hybrid DFT (HSE06) predicts that a neutral N vacancy (site 1 of 5) in In4AlN5 (Cm) (30-atom cell) has a calculated widest gap in the density of states around EF of 1.939 eV and a calculated gap between the highest occupied and lowest unoccupied levels of 0.000 eV.
revM11 predicts that substitutional In on the Ga site (site 2 of 3) in AlGa₆Sb₇ (Imm2, #44) (1 of 12 replaced) has a calculated widest gap in the density of states around EF of 4.559 eV and a calculated gap between the highest occupied and lowest unoccupied levels of 4.559 eV.
hybrid DFT (HSE06) gives substitutional Li on the Si site in thortveitite-type scandium disilicate (1 of 6 replaced) a calculated widest gap in the density of states around EF of 3.454 eV, a calculated gap between the highest occupied and lowest unoccupied levels of 1.785 eV, a total magnetization of the cell of 3 μB and a maximum local spin moment of 0.675 μB.
r2SCANh gives substitutional Ga on the Al site (site 2 of 2) in Al₂N₈Sn₃Zn₃ (P4̄, #81) (1 of 4 replaced) a calculated widest gap in the density of states around EF of 1.548 eV and a calculated gap between the highest occupied and lowest unoccupied levels of 1.548 eV.
hybrid DFT (HSE06) gives substitutional Re on the Ge site in germanium disulfide (I4̄2d, #122) (1 of 10 replaced) (remark: doubtful) a calculated widest gap in the density of states around EF of 1.597 eV. Measurements on undoped GeS2 (amorphous) find an optical gap of 3.07 eV (298 K, Tauc gap).
DD-RSH-CAM gives a neutral Si-on-Ge antisite defect in GeSi₁₁ (R3, #146) (simulation box of 48 atoms) a calculated widest gap in the density of states around EF of 0.879 eV and a calculated gap between the highest occupied and lowest unoccupied levels of 0.879 eV.
DFT-PBEsol predicts that a neutral missing K atom in trigonal potassium hexahydridosilicate (simulation box of 54 atoms) has a calculated widest gap in the density of states around EF of 1.593 eV and a calculated gap between the highest occupied and lowest unoccupied levels of 0.000 eV.
DSH predicts that substitutional Rb on the Cs site in Cs₂NiP₂S₆ (P2₁/c, #14) (1 of 8 replaced) has a calculated widest gap in the density of states around EF of 4.733 eV, a calculated gap between the highest occupied and lowest unoccupied levels of 4.733 eV, a total magnetization of the cell of 8 μB and a maximum local spin moment of 1.809 μB.